Computed values

MnFeCo2P2 (space group Pmn2_1) by DFT (PBE) (remark: doubtful: it includes the strain energy of another functional's geometry) -> MnCoP–FeCoP mixing energy (Pnma endmembers as reference) 2.602 meV per atom
MnFe3Co4P4 (space group Pm) by DFT (PBE) (remark: doubtful: it includes the strain energy of another functional's geometry) -> MnCoP–FeCoP mixing energy (Pnma endmembers as reference) 2.852 meV per atom